Computed values

Calculations on CuRh2 (I4/mmm) (on the lattice of Au2Cu) with DFT (PBEsol) yield a resistivity from phonons at 300 K (in the basal plane) of 25.41 μΩ cm, a resistivity from phonons at 300 K (along c) of 31.63 μΩ cm, an electron-phonon coupling constant λ of 0.574 and an electrons' mean free path at 300 K of 2.909 nm.

Calculations on AuSrSi3 (I4mm) with r2SCAN meta-GGA yield a resistivity from phonons at 300 K (in the basal plane) of 17.03 μΩ cm, a resistivity from phonons at 300 K (along c) of 79.75 μΩ cm, an electron-phonon coupling constant λ of 0.506 and an electrons' mean free path at 300 K of 8.577 nm.

With r2SCAN meta-GGA, we obtain for Zn3Ba2 (P-3m1) a resistivity from phonons at 300 K (in the basal plane) of 48.85 μΩ cm, a resistivity from phonons at 300 K (along c) of 120.5 μΩ cm, an electron-phonon coupling constant λ of 0.733 and an electrons' mean free path at 300 K of 4.466 nm.

Calculations on Sn2TaTi3 (P-3m1) with r2SCAN meta-GGA yield a resistivity from phonons at 300 K (in the basal plane) of 96.85 μΩ cm, a resistivity from phonons at 300 K (along c) of 51.50 μΩ cm, an electron-phonon coupling constant λ of 0.421 and an electrons' mean free path at 300 K of 3.055 nm.

With DFT (PBEsol), we obtain for Ti3W2Ta4 (P-3m1) (on the lattice of Ta4W2Mo3) a resistivity from phonons at 300 K (in the basal plane) of 39.51 μΩ cm, a resistivity from phonons at 300 K (along c) of 37.63 μΩ cm, an electron-phonon coupling constant λ of 0.904 and an electrons' mean free path at 300 K of 2.025 nm.

Calculations on TiHfNS (P63mc) with r2SCAN meta-GGA yield a resistivity from phonons at 300 K (in the basal plane) of 22.92 μΩ cm, a resistivity from phonons at 300 K (along c) of 44.27 μΩ cm, an electron-phonon coupling constant λ of 0.526 and an electrons' mean free path at 300 K of 4.753 nm.

With DFT (PBEsol), we obtain for Ti4C2GeZn (P-6m2) (on the lattice of Ti4C2GeSn) a resistivity from phonons at 300 K (in the basal plane) of 18.40 μΩ cm, a resistivity from phonons at 300 K (along c) of 146.5 μΩ cm, an electron-phonon coupling constant λ of 0.342 and an electrons' mean free path at 300 K of 7.811 nm.

Calculations on Y2RuNi (P4/mmm) with r2SCAN meta-GGA yield a resistivity from phonons at 300 K (in the basal plane) of 12.03 μΩ cm, a resistivity from phonons at 300 K (along c) of 5.436 μΩ cm, an electron-phonon coupling constant λ of 0.113 and an electrons' mean free path at 300 K of 23.58 nm.